Computed values

Calculations on Si: silicon with 1 B and 1 C added, in charge state +1, structure 4bbdd0 with PBEsol yield an E − E_start of -0.43 eV.